r²SCAN+rVV10 gives Cs2PdSe4 (space group #122) an O2 mass uptake (step 1) of 3.1 %.